Computed values

formula	system	theory	remark	result
pristine Ru(0001)	C atom (bonded to H and 2 C) of intact adsorbed HfCp2Me2, coverage 0.99 per nm²	r2SCAN+rVV10	partly dissociated, with a bond stretched by over 18%	internuclear distance of the carbon-hydrogen bond 1.08 Å; minimum bond distance r_min(C–C) 1.40 Å; max. C-C bond distance 1.41 Å; height z (z = 0 at the top heavy atom of the adsorbate-free surface) 3.4 Å
clean (001) face of HfO2 in the monoclinic phase	C atom (bonded to 2 H, C and Al; one of 2 alike) of intact adsorbed AlEt3, coverage 0.95 per nm²	r2SCAN+rVV10	the surface is metastable, as it has a lower form; at best metastable, as a reacted form is lower	internuclear distance of the carbon-hydrogen bond 1.10 Å; bond distance R(C–C) 1.53 Å; internuclear distance of the carbon-aluminum bond 1.97 Å; height z (z = 0 at the top heavy atom of the adsorbate-free surface) 2.8 Å
hydroxylated α-Al2O3(0001) surface with 15.3 bridging OH groups per nm²	C atom (in C6H14AlO2; bonded to H, O and 2 C; one of 2 alike) of the adsorbed product of the step O-H* + Al(OiPr)3 → O-Al(OiPr)2* + iPrOH, coverage 0.73 per nm²	r2SCAN+rVV10	the product may have lower forms	internuclear distance of the carbon-hydrogen bond 1.10 Å; internuclear distance of the carbon-oxygen bond 1.41 Å; minimum bond distance r_min(C–C) 1.52 Å; max. C-C bond distance 1.53 Å; height z (z = 0 at the top heavy atom of the adsorbate-free surface) 3.4 Å